Computed values

We ran r2SCAN on O3Sc3Se (No. 148) and found that its formation energy from the elements is -3.18 eV atom⁻¹.
We ran r2SCAN on InMgY (No. 194) and found that its formation energy from the elements is -0.49 eV atom⁻¹.
We ran r2SCAN on Al3La5Pd2 (No. 63) and found that its formation energy from the elements is -0.59 eV atom⁻¹.
When Ca2PdSi3 (No. 191) is calculated with r2SCAN, the formation energy from the elements is -0.73 eV atom⁻¹.